First-principles data

Formula	Space group	Method	Result	expt.
MgAlCrO4	Imma	r2SCAN+U	magnetic moment per atom 0.00 μ_B/atom	-
Na4MnOF4	P3m1	r2SCAN+U	volume per atom 12.5 A^3/atom	-
monoclinic LS2	C2	r²SCAN	formation energy from the elements -2.74 eV/atom	Li2Si2O5 (phase not stated): formation enthalpy -2560.9 kJ/mol, or -2.9491 eV/atom (single crystal, 298.15 K, solution calorimetry)
tetragonal CsW₂Cl₇	P4₂/mmc	r2SCAN+U+rVV10	maximum altermagnetic spin splitting 0.38 eV; average altermagnetic (AM) splitting of opposite-spin bands 0.042 eV; energy of the lowest non-altermagnetic order relative to the lowest altermagnetic order 14.3 meV per magnetic atom	-
NiCu3N	Pm-3m	r²SCAN	formation energy from the elements 0.32 eV/atom	-
hexagonal TlVMo₃S₈	P6₃/mmc	r2SCAN+rVV10	bulk modulus K 45 GPa	-
rhombohedral NaTi₂Te₂Se	R3̄m	r²SCAN	formation energy from the elements -1.03 eV/atom	-
monoclinic Mg₂BN₂Cl	C2/m	r²SCAN	formation energy from the elements -1.31 eV/atom	-
OsNF5	P-1	r²SCAN	calculated electronic band gap 1.14 eV	-
hexagonal TlNiCl₃	P6₃/mmc	r2SCAN+rVV10	shear modulus 7.3 GPa; Young's modulus E 20 GPa	-
monoclinic Mn₂O(PO₄)	C2/c	r2SCAN+U+rVV10	ρ 4.01 g/cm3; energy above the lowest-energy combination of other phases 26 meV/atom	-
rhombohedral YAl(BO₃)₂	R3̄	r²SCAN	formation energy from the elements -3.16 eV/atom	-